## V_Si-H complex near the interface of SiO2 on polar 4H-SiC faces, d = 0.7 Å into 4H-SiC, interface 1: SiO2/Si-face 4H-SiC(0001)
r2SCAN results
remark: one site in one model; the passivant doesn't stay bonded at the defect; the defect moves or rebonds away from this site; includes a wider rearrangement of the stack; its depth differs with its charge; the same calculation in HSE06 missed its lab check
+3/0 CTL referenced to the 4H-SiC VBM: 0.52 eV

## near-interface hydrogen interstitial in Al2O3/4H-SiC(0001), 0.2 Å into a-Al2O3 from interface 2 (C-face 4H-SiC(000-1)/Al2O3), coordinated by 1 C in charge state +1, by 1 C in charge state -1
r2SCAN results
remark: one site in one model; includes a wider rearrangement of the stack; not converged with the cell's size; the same calculation in HSE06 missed its lab check
+1/-1 CTL referenced to the 4H-SiC VBM: 0.05 eV